Simulation summary

Crystal & Space group & Theory & Result \\
\hline
CrUOSe$_2$ & C2/m, #12 & r²SCAN & nearest-neighbour bond length d(Cr–O) 2.02 Å; nearest-neighbour bond length d(U–O) 2.36 Å; nearest-neighbour bond length d(Cr–Se) 2.54 Å \\
ZnMoF6 & P-31c & r2SCAN+U & m*$_{DOS}$ (electrons) 13 m_0; conduction band effective density of states N$_c$ at 300 K 1.1e+21 cm⁻³; splitting between the lowest CB and the next like-spin CB 0.00 eV; valence-band hole effective mass 15 m_0; hole DOS effective mass 15 m_0; hole effective density of states (Nv) at 300 K 1.4e+21 cm⁻³ \\
Mn$_3$Si$_2$Se$_6$ & P$\bar{3}$1c, #163 & r²SCAN & theoretical band gap E$_g$ 1.33 eV \\
KNiCoCl6 & P312 & r2SCAN+U+rVV10 & magnetic moment 0.22 μ_B/atom \\